Calculated properties

Formula & Symmetry & Case & Theory & Remark & Result \\
\hline
intermetallic Li5Tl2 & #166 & neutral V_Li center, Wyckoff 3a, (x, y, z) = (0, 0, 0), Li-rich chemical potentials & r2SCAN & - & formation energy 0.77 eV \\
Cu2Zn0.5Fe0.5GeS4 & #121 & randomly mixed alloy & r2SCAN & - & formation energy -0.52 eV per atom \\
scandium indium oxide (ScInO3) & #148 & V_In center & r2SCAN with HSE06 band edges & further charges may be stable & zero phonon line (electron capture at charge -2) 2.97 eV; relaxation energy (electron capture at charge -2) 1.25 eV; mean phonon energy (electron capture at charge -2) 56 meV; lower bound on the Huang Rhys factor (electron capture at charge -2) 22.1; classical barrier to nonradiative capture (electron capture at charge -2) 0.60 eV; emission peak if radiative (electron capture at charge -2) 1.73 eV \\
intermetallic Ba2Mg17 & #166 & (10-11) surface, Mg termination above BaMg2 & r2SCAN & - & work function 3.29 eV \\